DFT results

compound, symmetry, case, theory, remark, result
HfTaSe₂Te₂, P2/m, "2D form, number of layers: 2", optB88-vdW, -, WF 4.75 eV
Ca₃InN₃, Cmcm, "(0 0 1) surface plane, 10.0 Å thick film", HSE06, -, ⟨dNN⟩ 2.196 angstrom; vertical distance between the film's topmost and bottommost nuclei 7.949 angstrom; smallest interatomic separation 2.082 angstrom
RuPt₃, P4/mmm, "(1 1 0) surface plane, 9.7 Å thick film", MS-B86bl, doubtful, DOS within ~0.2 eV of EF 1.241 states/eV per atom
wurtz-stannite Cu₂CdSiS₄, -, "substitutional vanadium on the Si site, sublattice concentration 1/4", optB88-vdW, -, net spin magnetisation per cell 1 μ_B; maximum spin magnetic moment on a single atom 1.039 μ_B
Mg2Sc6N, Fm-3m, "neutral Sc interstitial, 36-atom cell", r²SCAN+D3(BJ)-ATM, -, DOS within ~0.4 eV of EF 1.000 states/eV per atom
Ag2CuSn, Pm, -, PET-MAD-S 1.6 (machine-learned potential), -, isotropic shear modulus μ (Hill approximation) 22.47 GPa; aggregate Young's modulus Y (VRH) 62.22 GPa; Poisson's ratio νH in the Hill approximation 0.384
ZrCoPt2, I4/mmm, -, PBEsol, -, lowest zone-centre optic mode frequency (negative when imaginary) 107.0 cm-1
AuInSn, F4̄3m, "(1 1 0) surface plane, 4.7 Å thick film", PBEsol, -, calculated bandgap 0.00 eV